First-principles data

wurtzite FLi / DFT-r2SCAN / high-frequency relative permittivity: 1.83 / lowest zone-center optical phonon frequency: 152 cm^-1 / highest Γ-point phonon frequency including LO–TO splitting: 691 cm^-1 / mean polar phonon frequency: 445 cm^-1; vs experimental value: FLi (Fm-3m): electronic permittivity 1.96
Cs3GaWO6 (space group P1) / DFT-r2SCAN / high-frequency relative permittivity: 2.56 / lowest zone-center optical phonon frequency: 17 cm^-1 / highest Γ-point phonon frequency including LO–TO splitting: 931 cm^-1